compound	case	theory	remark	result
α-cristobalite SiO2(101) with a surface Si-CH3 density of 4.9 nm⁻²	etch step (*O)3Si(CH3) + HF(g) → (*O)2SiF(CH3) + *OH (HF breaking the Si-O back bond), 1.63 nm² slab model	r2SCAN+rVV10	the saddle covers only a later part of the step	ZPE(TS) − ZPE(adsorbed reactant) 0.04 eV; vibrational zero-point correction to the saddle-point energy relative to the infinitely separated reactants 0.11 eV
bare Ge(100), with buckled dimers (p(2×2))	etch step (*Ge)2(*GeI)GeI → the surface without it + GeI2(g) (GeI2 leaving, with its neighbour's I; once the site has reacted with 1 I2), 1.28 nm² cell	r2SCAN+rVV10	a structure isn't fully relaxed; the saddle covers only part of the step	zero-point correction to the activation barrier -0.03 eV